Simulation summary

RPBE at r²SCAN's lattice predicts that the (Cl_{C} + As_{Si}) complex in 4H-SiC (4H polytype, charge 0, Cs symmetry) has an interatomic distance d_Cl–Si from the defect Cl, averaged over 2 adjacent Si atoms of 2.234 angstrom. r²SCAN with semicore states predicts that an O atom (bonded to 1 Ga and 2 Zn at 1.82 to 1.94 Å) (the lower in coupling of 2 such) in non-crystalline Ga-Zn oxide of metal composition Ga:Zn = 1:1 (defect-free, quenched sample 5) (remark: such values missed their lab check; a learned potential made the glass) has a ¹⁷O QCC (C_Q) of 5.03 MHz. HSE06//r²SCAN+rVV10 predicts that a single adatom of Mn on a one-layer-thick WS2 sheet (remark: the same calculation in r2SCAN+rVV10 missed its lab check on barriers; functionals disagree on its spin) has an adatom migration barrier for hopping in the most favourable direction of 0.005 eV. rev-vdW-DF2 gives an ordered monolayer of the carboxylic acid C3H6O2 (R-COOH → RCOO* + ½ H2, R = ethyl) on clean Pt(111) (4.28 molecules per nm², 2 per cell) (remark: this kind of calculation missed its lab check; such changes were mostly too negative) a change in work function after coating (Δφ) of -2.03 eV. RPBE//r²SCAN+rVV10 gives the reaction AsH2C(CH3)3(g) → AsHC(CH3)3* + H* (dissociative adsorption; AsHC(CH3)3 goes to the Ga atom and H to the As atom) at two bonded surface atoms (bare Ga and bare As) on clean GaAs(110) surface (1.35 nm² cell) (remark: r2SCAN+rVV10 missed its lab check on barriers) a transition-state energy relative to the adsorbed state of 1.17 eV, a ΔE‡ measured from the infinitely separated reactants of 1.10 eV and an activation energy of the reverse reaction of 0.97 eV. a collision-limit estimate on r²SCAN-D4//PBE0-D3(BJ) predicts that the gas-phase reaction [ZnMe(OMe)]2 → 2 ZnMe(OMe) (remark: not checked against measurements) has a log10(k∞,max/s⁻¹) at 200 °C of 1.8, a log10(k∞,max/s⁻¹) at 300 °C of 4.7 and a log10(k∞,max/s⁻¹) at 400 °C of 6.8. ωB97X-D3(BJ) predicts that the AlH(CH3)2···(CH3)2NNH2 reactant complex on the gas-phase protonolysis pathway to Al(CH3N(CH3)NH)(CH3)2 + H2 (singlet) has a hydrogen–hydrogen distance for the bond formed by the reaction of 2.19 angstrom and a H–H Mayer bond order (bond formed in the reaction) of 0.03. collision-limit rate theory on CCSD(T)//ωB97X-D3(BJ) gives the gas-phase protolysis Ta(OH)3F2 + H2O → Ta(OH)4F + HF (remark: the same calculation in ωB97M-V missed its lab check on rates; no saddle was found, and the real rate may be far lower) a log10 of the upper-bound bimolecular rate constant in cm³/(molecule·s) at 100 °C (high-pressure limit) of -14.9, a log10 of the upper-bound bimolecular rate constant in cm³/(molecule·s) at 200 °C (high-pressure limit) of -13.8, a log10 of the upper-bound bimolecular rate constant in cm³/(molecule·s) at 300 °C (high-pressure limit) of -13.1 and a log10 of the upper-bound bimolecular rate constant in cm³/(molecule·s) at 400 °C (high-pressure limit) of -12.6. HSE06 at r²SCAN's lattice gives the (O_{P} + Cd_{Ga}) complex in 3C-GaP (charge 0, C3v symmetry) an average O–Ga bond length (3 bonds of the defect O, 64-site supercell, single k-point) of 2.055 angstrom. LAK on r²SCAN geometries predicts that InP (space group F-43m) doped with 6.1×10²⁰ cm⁻³ Sb occupying 3.12% of the P sublattice (periodic array of neutral dopants, at the undoped r2SCAN+rVV10 lattice, no spin-orbit coupling) (remark: not checked against measurements) has a ratio of free-carrier concentration in the host bands to dopant concentration of 0.00. HSE06 predicts that the (Si_{Al} + Hf_{Al}) complex in α-Al2O3 [R-3c, #167] (charge -1, spin 1/2, about C3 symmetry, nucleus: Si with 3 O at 1.87 Å, part of the defect and with the most spin) (remark: this charge is never the stable one; the isotropic part lacks core polarization) has a ²⁹Si HFC A_xx (principal value of smallest magnitude) of -829 MHz, an intermediate-magnitude principal value of the ²⁹Si hyperfine tensor of -829 MHz and a ²⁹Si A-tensor eigenvalue of greatest magnitude of -1008 MHz. rev-vdW-DF2 predicts that NH3(a) → NH2(a) + H(a) on Rh(111) precovered with 1.3 hexafluoroacetylacetonato ligands/nm² (1.57 nm² cell, hfac: hexafluoroacetylacetonate) (remark: not checked against measurements) has a ΔE of reaction with adsorbates at infinite separation of 0.44 eV. DD-PBE0 on HSE06 geometries gives the (H_{i} + Sc_{Hf}) complex in m-HfO2 (charge +1, spin 1/2, about C1 symmetry, nucleus: Sc with 7 O at 2.10 to 2.27 Å and 1 H at 2.27 Å, part of the defect, 2.27 Å from the atom with the most spin) (remark: transition-metal guests' couplings missed their lab check) an a_iso(⁴⁵Sc) of -9.76 MHz and an axial anisotropic part b of the scandium-45 hyperfine tensor (A∥ = a + 2b) of -0.30 MHz. PBE0-D3(BJ)/SMD//B3LYP-D4 gives the aqueous oxidation of the Si-Si bond of SiF-Si at a corner of a ten-atom cage cut from silicon and capped with H, as on a (111) face (a cluster model of silicon) by H2SO5 (3 further explicit waters, etchant at 1 mol/L, its parts already together, one-step oxidation) (remark: this method missed its lab check) a G(reactant complex) − G(separated reactants) at 25 °C of 22.6 kJ mol⁻¹, a Gibbs energy of the transition state relative to the separated reactants (2 Si-O bonds form, Si-Si breaks, O-O breaks and 2 H transfers, 25 °C) of 101.5 kJ mol⁻¹ and a relative free energy of the product complex (PC) at 25 °C, with the sum of the isolated reactants set to zero of -455.4 kJ mol⁻¹. harmonic transition-state theory on rev-vdW-DF2 predicts that the reaction Co(iPr-dad)2* → Co(CH3CH(CH3)NCHCNCH(CH3)CH3)(iPr-dad)* + H* on Co/Si-terminated CoSi(100) precovered with 0.6 iPr-dad per nm² (1.56 nm² cell, iPr-dad: 1,4-diisopropyl-1,4-diazabutadiene) (remark: this method missed its lab check on clean surfaces' barriers; may be too fast, as any rise to the separated fragments isn't counted) has a log10 of the forward rate coefficient in s⁻¹ at 200 °C of 8.6, a log10 of the forward rate coefficient in s⁻¹ at 300 °C of 9.4 and a log10 of the forward rate coefficient in s⁻¹ at 400 °C of 10.0. r²SCAN molecular dynamics gives the recoil ejection of F from the surface of reconstructed a-InGaZnO4 surface with OH, further modified with 0.9 HF per nm² (kick along the outward normal to the F atom, which has 1 F-Ga bond to the surface and lies 0.22 Å below the highest atom, 1.16 nm² cell at 0 K) (remark: not checked against measurements; a learned potential made the glass) an estimated outward kinetic energy of the ejected F atom after a recoil of 6.012 eV of 0.31 eV and an estimated outward kinetic energy of the ejected F atom after a recoil of 8.412 eV of 2.58 eV. transition-state theory on r²SCAN+rVV10 gives one NH3 molecule in amorphous Si44O66 (SiOₓ, x = 1.5) (at one cell's bottleneck, in a ring of 8 Si and 7 O atoms, centred 1.72 Å from the nearest atom of the undisturbed glass, closest contact H to O 1.90 Å) (remark: not checked against measurements; the glass is a bond-switching model; may hold only below about 10^3 Pa; for the intact gas, which may also react with the glass; uncertain by an order of magnitude or more; a real film may be far more permeable) a log10 P at 25 °C for that cell (dilute-gas permeability P in mol/(m·s·Pa)) of -29.2. r2SCAN gives a (V_N + 2H) defect near the interface of Al2O3 with the GaN(0001) substrate (0.9 Å into the GaN from interface 2, the N face, (000-1), of GaN against Al2O3) (remark: one site in one model; a metastable level in HSE06; the same calculation in HSE06 missed its lab check) a +2/+1 trap level above the GaN valence band edge of 0.89 eV. harmonic transition-state theory on optB88-vdW//rev-vdW-DF2 gives the reaction ScCp2Cl* → Sc(cyclo[CCHCHCHCH])CpCl* + H* on Al/Sc-terminated Al3Sc(111) precovered with 5.4 C2H5 per nm² (2.03 nm² cell) (remark: the same calculation in rev-vdW-DF2 missed its lab check on clean surfaces' barriers; the barrier may be too high, as the path starts above the reactants' lowest state; may be too fast, as any rise to the separated fragments isn't counted) a log10 of the forward rate coefficient in s⁻¹ at 200 °C of -8.1, a log10 of the forward rate coefficient in s⁻¹ at 300 °C of -4.5, a log10 of the forward rate coefficient in s⁻¹ at 400 °C of -1.9 and a decadic logarithm of the reactive sticking coefficient at 300 °C in the absence of blocking by the layer of -14.7. r²SCAN+rVV10 predicts that the reaction Si-H + H2 → Si-H + H2 of one molecule with one Si-H bond in Si-rich a-SiN:H with 13 at.% H (Si52N56H16 model) (at one 1.46 Å bond picked as typical, with the attacked Si bonded to 1 H, 2 N and 1 Si, and the leaving H to 1 Si) (remark: this method missed its lab check on reaction energies; the glass is a bond-switching model; an exchange, so it measures only a rearrangement of the glass) has an overall reaction energy from the separated molecule and glass to the reacted glass and gaseous by-product (negative if exothermic) of 0.00 eV. r²SCAN ΔSCF gives a Zn atom (with a share of the trapped electrons; neighbours O at 1.94 and 1.98 Å; nearest metal Ga at 2.43 Å; 1.22 Å from the defect) at an O vacancy with one H 3.9 Å away (charge -1; as H on metal; the missing O was bonded to 2 Ga and 1 Zn; the metals nearest to the vacant site are Zn at 1.2 Å, Ga at 1.8 Å, Ga at 2.2 Å, Zn at 3.1 Å and Zn at 3.6 Å) in amorphous indium gallium zinc oxide with an atomic ratio of In:Ga:Zn = 1:3:2 (remark: not checked against measurements; a learned potential made the glass; metals trap two of the electrons, and in HSE06 such forms are almost never as stable as charge +1; includes a lasting rearrangement of the glass; without the cell's charged background, about 0.2 eV higher per unit of positive charge) an E_B(Zn 2p) − ⟨E_B(Zn 2p, defect-free film)⟩ of 0.38 eV. r2SCAN gives a regular Hf atom (as a self-trapping site) near the interface of amorphous HfO2 on amorphous In3GaZn2O8 (4.0 Å into the amorphous HfO2 from interface 2, at a site bonded to 5 O, Fermi level at the VBM of amorphous In3GaZn2O8) (remark: one site in one model; not checked against measurements) a formation energy of the 0 charge state from the as-built neutral site of 0.00 eV. ωB97X-D3(BJ) gives the gas-phase protolysis PtF6 + (CH3)3CNH2 → Pt((CH3)3CNH)F5 + HF (remark: a species has a lower, rearranged form; a species is a high-lying triplet, not what would really form) a r(Pt–N) for the bond formed in the first product of 1.99 angstrom, a BO_Mayer(Pt–N) of the new bond in product 1 of 0.73 and a Hirshfeld charge of Pt in the first product of 0.89 e. ωB97M-V/SMD//B3LYP-D4 with no outer waters gives the aqueous conversion of [Ba(OH)(H2O)7]⁺ (dodecahedral, singlet) to [Ba(OH)(H2O)5]⁺ (octahedral, singlet) (balanced by liquid water) (remark: not checked against measurements) a ΔG⦵ at 25 °C of 11.0 kJ mol⁻¹. transition-state theory on rev-vdW-DF2//r²SCAN+rVV10 predicts that the etch step H2O2(g) → H2O (near the surface, with no covalent bond to it) + O (on the site's own Si and its neighbour Si), with the surface's Si-Si (the named bond) parted (the first reaction of H2O2 near the Si-Si chain bond of (*Si)(*SiH)2Si(OH)) on H/Si(110) at a coverage of one H on every top-layer Si atom (1.25 nm² cell) (remark: r2SCAN+rVV10 missed its lab check on barriers; a structure isn't fully relaxed; another bond may react more easily) has a log10(r/s⁻¹) for barrier crossing per vacant site from the gas at 1 Torr and 25 °C of -2.2, a log10(r/s⁻¹) for barrier crossing per vacant site from the gas at 1 Torr and 250 °C of -0.2, a log10(r/s⁻¹) for barrier crossing per vacant site from the gas at 1 Torr and 600 °C of 1.1, a log₁₀[k(25 °C)/s⁻¹] for reaction from the adsorbed complex of 2.8, a log₁₀[k(250 °C)/s⁻¹] for reaction from the adsorbed complex of 7.0 and a log₁₀[k(600 °C)/s⁻¹] for reaction from the adsorbed complex of 9.2. LDA predicts that Be/Si co-doped zinc-blende AlN (4.17% Be and 4.17% Si, as fractions of cation sites) (stress-free, one quasi-random Al44Be2Si2N48 cell) (remark: not checked against measurements) has a unit-cell parameter a of 4.319 angstrom. optB86b-vdW on r²SCAN geometries gives the point defect Ge_{Si} in IrSi [Pnma, #62] (remark: not checked against measurements) a solution energy of Ge relative to bulk Ge and bulk Si of 0.72 eV. r2SCAN gives (211) cleavage of CoSi2 [Fm-3m, #225] (fluorite-type structure, cut between atomic planes 1.08 Å apart, with Co and Si outermost on both sides) (remark: not checked against measurements) a relaxed W_sep (1×1 cell, total for the two surfaces) of 4.17 J m⁻², an ideal work of separation W_sep to create two unrelaxed surfaces of 4.44 J m⁻², a maximum traction under rigid separation of 32.1 GPa, a crack opening at the maximum of the traction–separation curve of 0.51 angstrom and an unrelaxed work of separation per bond broken of 0.60 eV. HSE06 on r²SCAN geometries predicts that an O atom (bonded to 1 In and 3 Zn; 2.22 Å from the defect) at an O vacancy (charge 0; the missing O was bonded to 4 Zn; nearest metals Zn at 1.6 Å, Zn at 1.7 Å, Zn at 1.8 Å, Zn at 2.0 Å and Zn at 3.4 Å) in amorphous In-Zn oxide (In:Zn = 1:5) (remark: such values missed their lab check; a learned potential made the glass) has a ¹⁷O QCC (C_Q) of 1.72 MHz. ωB97X-D3(BJ) gives the gas-phase TS for protolytic formation of Mo(CH2CHCH2)3I from Mo(CH2CHCH2)4 and HI with release of CH3CHCH2 (singlet path, step 2 of 2) a r(H–C) for the bond made in the reaction of 1.10 angstrom and a H–C Mayer BO (bond made in the reaction) of 0.93. transition-state theory on HSE06-D3(BJ)//r²SCAN+rVV10 with a CCSD(T) cluster correction predicts that the etch step (*Ge)(*Si)GeCl2 + HCl(g) → (*Ge)GeCl3 + *SiH (HCl breaking the Ge-Si back bond; once the site has reacted with 1 HCl) on Si0.5Ge0.5(100)-(2×1), with one Cl on each dimer atom (at the Ge that starts bonded to Cl at 2.17, Cl at 2.18, Si at 2.41 and Ge at 2.45 Å, whose 2.41 Å bond breaks, 1.22 nm² cell) (remark: r2SCAN+rVV10 missed its lab check on barriers; a lower path may exist; includes the strain of a crowded layer; one random arrangement of the alloy) has a log10(r/s⁻¹) for barrier crossing per vacant site from the gas at 1 Torr and 25 °C of -33.1, a log10(r/s⁻¹) for barrier crossing per vacant site from the gas at 1 Torr and 250 °C of -17.8, a log10(r/s⁻¹) for barrier crossing per vacant site from the gas at 1 Torr and 600 °C of -9.5, a log₁₀[k(25 °C)/s⁻¹] for reaction from the adsorbed complex of -26.5 and a log₁₀[k(250 °C)/s⁻¹] for reaction from the adsorbed complex of -10.3. G0W0@ωB97X-D3(BJ)//ωB97X-D3(BJ) predicts that gaseous InMe2(SH) (name: dimethyl(sulfanyl)indium) has a BE of occupied level 1 (levels counted from the highest, degeneracies grouped) of 9.4 eV.